Calculated properties

According to r²SCAN, orthorhombic Ca5Ti2As6 in Pbam has a net spin moment of 0.00 μ_B/atom. According to r²SCAN, hexagonal BeTe (beryllium telluride) in P6_3mc has a net spin moment of 0.00 μ_B/atom. At the r²SCAN+rVV10 level, tetragonal LaPdSi3 in I4mm shows a net spin moment of 0.00 μ_B/atom. At the r²SCAN level, monoclinic K2Be(CO3)2 in C2 shows a net spin moment of 0.00 μ_B/atom. According to r²SCAN+rVV10, monoclinic K3AuTe2 in C2/c has a net spin moment of 0.00 μ_B/atom. At the LDA level, cubic PtZnSn in F-43m shows a net spin moment of 0.00 μ_B/atom. At the r²SCAN level, AuCu3-type YSn3 in Pm-3m shows a net spin moment of 0.00 μ_B/atom. According to rev-vdW-DF2, trigonal Lu2NCl2 in P-3m1 has a net spin moment of 0.00 μ_B/atom.